Calculated properties

* tetragonal WGeSi (I4mm), (110) face, 4.6 Å film: rev-vdW-DF2 density of electronic states g(E) within roughly 0.2 eV on either side of the Fermi level 0.873 states/eV per atom
* trigonal ordered W0.5Mo0.5S0.5Se1.5 (P3m1), neutral sulfur antisite on the tungsten site, 24-atom cell: vdW-DF-C09 maximum local spin moment 0.000 μ_B